DFT results

With DFT (PBEsol), we obtain for Mn substituting for Sc in Sc2CdSe4 (I41/amd) (1 in 8) (remark: doubtful: the moment doesn't fit the electron count, so bands are partly filled on this k-mesh) a total magnetization of the cell of 3.889 Bohr magnetons and a maximum atom-resolved spin moment of 3.645 Bohr magnetons.